Calculations on the (10-10) surface plane of hexagonal La2CrAl3 (space group P6_3/mmc) (film thickness 9.9 Å) with r2SCAN+rVV10 yield a DOS within ~0.2 eV of EF of 0.569 states/eV per atom, a spin polarization ratio near the Fermi energy of 15.89 % and a maximum local spin moment of 3.696 μB.
With PBEsol+DMFT, we obtain for rhombohedral Cr3Mn3Te8 (space group R-3m) a largest long-lived d-shell local moment in the paramagnetic state of 4.130 μB and a maximum short-time (τ = 0) d-shell moment of 4.198 μB.
With PET-OMat-S (machine-learned potential), we obtain for monoclinic YSc4In2N7 (space group C2/m) a heat of formation of -1.28 eV/atom.
Calculations on a neutral vacant Si site (Va_{Si}) (next to 3 Ge, 2 Mo, 2 Si and 3 W) in monoclinic W2MoGe3Si3 (space group Cm) (27 atoms per supercell) with r²SCAN yield a DOS within ~0.4 eV of EF of 0.345 states/eV per atom.
Calculations on the (101) surface of HfO2 (space group P42/nmc) (8.8 Å film) with r²SCAN yield a surface energy σ of 1.33 J m-2.
Calculations on monoclinic Hf4Ti4Al15Ga (space group Cm) (long dopant–dopant distance) with r²SCAN yield a DOS within ~0.4 eV of EF of 0.368 states/eV per atom and an energy of the pair relative to the two isolated defects of -0.011 eV.
Calculations on Ge substituting for Ga (site 3 of 3) in In5Ga3Sb8 (space group P1) (1 in 6) with DFT-LDA (remark: doubtful: it includes the strain energy of another functional's geometry) yield a ΔE_sub of 0.84 eV.
With GGA-PBEsol, we obtain for a neutral Pb self-interstitial (Pb_{i}) in monoclinic MgPb3SnS5 (space group Cm) (30 atoms per supercell) a theoretical maximum bandgap in the neighbourhood of the Fermi energy of 0.350 eV and a theoretical ε(lowest unoccupied) − ε(highest occupied) of 0.350 eV.